r²SCAN+rVV10 predicts that an N atom (in C7H11HfN; bonded to 2 C and Hf; accepting an H bond from O) of the adsorbed product of the step O-H* + O-Hf(C5H5)(NMe2)2* → (O)2Hf(C5H5)(NMe2)* + HNMe2 (earlier: HfCp(NMe2)3 binds at O-H and loses NMe2 as HNMe2) on amorphous SiO2 with 4.1 OH per nm² (coverage 0.69 per nm²) (remark: one small patch, and a learned potential made the glass; the surface is metastable, as it has a lower form; the product may have lower forms) has a shortest bond length N-C of 1.46 Å, a longest bond length N-C of 1.47 Å, a bond length N-Hf of 2.07 Å, a hydrogen-bond length from H to its acceptor (accepted from O) of 1.81 Å and a height above the adsorbate-free surface's top heavy atom of 1.4 Å.

r²SCAN+rVV10 gives an N atom (bonded to 2 C and Zr, and to Hf of the surface) of intact adsorbed ZrCp(NMe2)3 on amorphous HfO<sub>2</sub> bearing 6.7 OH groups per square nanometer (adsorbed at a surface density of 0.84 × 10¹⁴ per cm²) (remark: one small patch, and a learned potential made the glass; a bond of the surface opens) a shortest bond length N-C of 1.46 Å, a longest bond length N-C of 1.47 Å, a bond length N-Zr of 2.36 Å, a bond length N-Hf (to the surface) of 2.34 Å and a height above the adsorbate-free surface's top heavy atom of 0.8 Å.